DFT results

With B3LYP-D4/C-PCM, we obtain for the 1st TS of Ge-Si scission in SiGe wet etching (etchant HF, water solvent, cluster model Ge(SiH₃)(OH)₂-SiH₃) (3 further explicit waters, etchant at 1 mol/L, associative path; at this point: Ge-F forms and 2 H transfers) a r(Ge–Si_leaving) of 2.387 Å, an imaginary frequency (absolute value) of 644 cm^-1, a bond-forming Ge–F distance of 2.518 Å and an angle between the forming bond and the leaving-group bond of 75 °.
Calculations on an O atom (bonded to 1 Ga and 2 Zn; 3.99 Å from the defect) at an O vacancy (charge 0; the missing O was bonded to 1 In, 2 Ga and 1 Zn; nearest metals Ga at 1.5 Å, Ga at 1.7 Å, Zn at 2.2 Å, In at 2.4 Å and Ga at 3.5 Å) in InGaZnO₄ with an amorphous structure with r2SCAN meta-GGA (remark: such values missed their lab check; a learned potential made the glass) yield an oxygen-17 quadrupolar coupling C_Q of -4.37 MHz and a quadrupolar asymmetry parameter ηQ of 0.36.
Calculations on the aqueous cleavage of the Si-Si bond of SiH3-SiH3 (a cluster model of silicon) by F⁻ (associative pathway, 3 additional explicit waters, etchant concentration 1 mol/L) with ωB97M-V/SMD//B3LYP-D4 (remark: this method missed its lab check; no saddle was found, so a constrained structure stands in for it) yield an Eel(TS2, Si–Si breaking) − Eel(separated reactants) of 30.8 kJ/mol and an electronic energy at the third saddle point (forming Si···O bond) with the separated reactants taken as zero of 35.0 kJ/mol.
Calculations on interstitial B at the metastable form of the coincidence interface of Al-terminated θ-CuAl2(001) with Ta-terminated WC-type TaN(0001) (one solute atom per 1.08 nm², with TaN strained 0.1% and -3.7% to fit a 3:15 surface-cell match at 15° rotation) with RPBE (remark: the same calculation in r2SCAN missed its lab check; an idealized interface, with no sites tried inside the TaN; the clean interface may be only metastable; the fracture surfaces are metastable; the conductor would break within itself first) yield a Rice-Wang strengthening energy per solute atom (positive = strengthening, negative = embrittling), solute remaining on the CuAl₂ surface of 0.59 eV.